triclinic yttrium bismuth vanadium oxide Y6Bi17VO36 in P1, No. 1, (210) surface | r2SCAN (remark: perhaps lowered by a distortion) | surface formation energy 0.45 J/m^2
Ta3GeC2 in P63/mmc, (10-11) surface | r2SCAN | surface formation energy 1.91 J/m^2
cubic intermetallic SmCu4Ag in F-43m, No. 216, (211) surface | r2SCAN | surface formation energy 1.50 J/m^2
monoclinic calcium molybdenum oxide Ca3MoO6 in P2_1/c, No. 14, (11-2) surface | r2SCAN | surface formation energy 1.03 J/m^2